Computed values

According to GGA-PBE, a neutral Co$_{\mathrm{V}}$ center in VMoCo$_2$Si$_2$ in P$\bar{4}$m2 (cell size N$_{atoms}$ = 24) (remark: doubtful) has a density of electronic states g(E) within roughly 0.4 eV on either side of the Fermi level of 0.475 states/eV per atom and a spin polarization near E$_F$ of -29.33 %.

At the rev-vdW-DF2 level, a Sb$_{\mathrm{Zr}}$ center in ZrWSe$_2$Te$_2$ in P3m1 (1/4 substitution) shows a density of electronic states g(E) within roughly 0.4 eV on either side of the Fermi level of 0.395 states/eV per atom.

According to GGA-PBEsol, bcc indium has a density of electronic states g(E) within roughly 0.4 eV on either side of the Fermi level of 0.459 states/eV per atom.

According to GGA-PBEsol, a Si$_{\mathrm{Al}}$ center in TiTaAlC in P$\bar{3}$m1 (1/8 substitution) has a density of electronic states g(E) within roughly 0.4 eV on either side of the Fermi level of 0.324 states/eV per atom.

According to GGA-PBE, Hf$_4$C$_3$N in Pm$\bar{3}$m has a density of electronic states g(E) within roughly 0.4 eV on either side of the Fermi level of 0.193 states/eV per atom.

According to r²SCAN, a neutral Si$_{\mathrm{i}}$ center in ThPt$_2$Si$_2$ in P4/nmm (cell size N$_{atoms}$ = 30) has a density of electronic states g(E) within roughly 0.4 eV on either side of the Fermi level of 0.322 states/eV per atom.

According to GGA-PBEsol, HfScN$_2$ in P4/mmm has a density of electronic states g(E) within roughly 0.4 eV on either side of the Fermi level of 0.202 states/eV per atom, a highest phonon frequency at q = 0 for the cell used in the calculation of 514.7 cm⁻¹ and a mixing enthalpy with respect to Fm$\bar{3}$m HfN and Fm$\bar{3}$m ScN of -87.94 meV atom⁻¹.

According to LDA, Sn substituting for Sb in Zr5SiSb3 in P63/mcm (16.7% Sn) has a density of electronic states g(E) within roughly 0.4 eV on either side of the Fermi level of 0.440 states/eV per atom.

At the revPBE level, ordered WGe$_{0.25}$Si$_{1.75}$ in Amm2 shows a density of electronic states g(E) within roughly 0.4 eV on either side of the Fermi level of 0.151 states/eV per atom.

According to rev-vdW-DF2, Co$_3$NiSi$_4$ in R3 has a density of electronic states g(E) within roughly 0.4 eV on either side of the Fermi level of 0.338 states/eV per atom.

According to GGA-PBEsol, Zn substituting for Li (site 2 of 2) in Li2CdSiGe2 in R3m (1 in 8) has a density of electronic states g(E) within roughly 0.4 eV on either side of the Fermi level of 0.236 states/eV per atom.

At the GGA-PBE level, Cr$_2$AgTe$_4$ in I4$_1$/amd shows a density of electronic states g(E) within roughly 0.4 eV on either side of the Fermi level of 0.310 states/eV per atom, a spin polarization near E$_F$ of 33.76 % and a largest atomic spin magnetic moment of 3.422 Bohr magnetons.